Computed values

When FeZnNa2F6 (space group C2/m) (1 + 1 superlattice) is calculated with DFT-PBEsol, the Zn–neighbour distance averaged over the 6 closest atoms is 2.042 angstrom and the Fe–neighbour distance averaged over the 6 closest atoms is 2.073 angstrom.